DFT results

Formula	Symmetry	System	Theory	Remark	Result
LaAg$_5$	#191	-	PBEsol	-	DOS at the Fermi level 0.518 states/eV per atom
Ga2NP	P3m1	+1.5% biaxial strain in the (0001) plane	revPBE	-	DOS at the Fermi level 0.087 states/eV per atom
VNiCu	#44	+3% uniaxial strain along [001], other dimensions held	LDA	-	DOS at the Fermi level 0.706 states/eV per atom; average band velocity magnitude at E$_F$ 3.430 10⁵ m/s; energy relative to the unstrained structure 11.62 meV/atom; uniaxial stress (tension positive) 10.66 GPa
WC-type TaC	#187	-	r²SCAN	-	DOS at the Fermi level 0.799 states/eV per atom; average band velocity magnitude at E$_F$ 3.828 10⁵ m/s
PbRuO$_3$	#221	at 5 GPa	RPBE	-	DOS at the Fermi level 0.490 states/eV per atom; spin polarization around the Fermi energy -10.34 %; maximum site-projected spin moment 1.115 Bohr magnetons
Ti$_2$Se$_3$Te	#156	-	LDA	-	DOS at the Fermi level 0.489 states/eV per atom
Hf3NbC4	Pm-3m	at 4 GPa	PBEsol	doubtful	DOS at the Fermi level 0.199 states/eV per atom
silver subfluoride (Ag$_2$F)	-	-	PBE+D3+SOC	-	DOS at the Fermi level 0.123 states/eV per atom